DFT results

| formula | space group | case | functional | remark | result |
|---|---|---|---|---|---|
| 4H-SiC | No. 186 | substitutional P impurity at the Si site adjacent to a C vacancy defect ($\mathrm{P_{Si}}$–$\mathrm{Vac_{C}}$), 4H polytype, charge 0, spin 1/2, on the quasi-cubic site of C and the quasi-cubic site of Si, about Cs symmetry, nucleus: C with 4 Si at 1.87 to 1.89 Å, 1.89 Å from the atom with the most spin, mean of 2 alike | r²SCAN on HSE06 geometries | in a test radical the isotropic part was over 25% off the all-electron value | isotropic ¹³C hyperfine coupling constant 23.4 MHz; dipolar ¹³C hyperfine coupling constant T (A∥ = a$_{iso}$ + 2T) 3.60 MHz |
| cubic diamond (C) | - | C interstitial ($\mathrm{C_{i}}$), charge -1, spin 1/2, about C2v symmetry, nucleus: C with 3 C at 1.30 to 1.40 Å, part of the defect, 1.3 Å from the atom with the most spin | DD-PBE0 on HSE06 geometries | - | isotropic ¹³C hyperfine coupling constant -28.6 MHz; dipolar ¹³C hyperfine coupling constant T (A∥ = a$_{iso}$ + 2T) -2.41 MHz; Voronoi atomic spin population ρ 0.007 electrons |